Computed values

We ran DFT (r2SCAN) on Y3ScO6 in R-3, #148 and found that its Pugh ratio (K/G) is 2.28, its longitudinal wave speed cL is 7.17 km s⁻¹, its transverse wave speed cT is 3.77 km s⁻¹, its mean sound velocity vm is 4.22 km s⁻¹, its TD is 520 K and its minimum lattice thermal conductivity κ_min is 1.4 W m⁻¹ K⁻¹.
When Ca2Rh4AlSi3 in P-4m2, #115 is calculated with DFT (r2SCAN) (remark: metallic, and in good metals electrons carry most of the heat), the Pugh ratio (K/G) is 2.78, the longitudinal wave speed cL is 5.85 km s⁻¹, the transverse wave speed cT is 2.88 km s⁻¹, the mean sound velocity vm is 3.24 km s⁻¹, the TD is 376 K and the minimum lattice thermal conductivity κ_min is 0.98 W m⁻¹ K⁻¹.
We ran r2SCAN+rVV10 on C22H28CoN2O10 in P-1, #2 and found that its Pugh ratio (K/G) is 2.81, its longitudinal wave speed cL is 3.68 km s⁻¹, its transverse wave speed cT is 1.81 km s⁻¹, its mean sound velocity vm is 2.03 km s⁻¹, its TD is 289 K and its minimum lattice thermal conductivity κ_min is 0.93 W m⁻¹ K⁻¹.
We ran DFT (r2SCAN) on HfTiSi2O8 in I-4m2 and found that its Pugh ratio (K/G) is 2.08, its longitudinal wave speed cL is 8.37 km s⁻¹, its transverse wave speed cT is 4.53 km s⁻¹, its mean sound velocity vm is 5.05 km s⁻¹, its TD is 692 K and its minimum lattice thermal conductivity κ_min is 2.1 W m⁻¹ K⁻¹.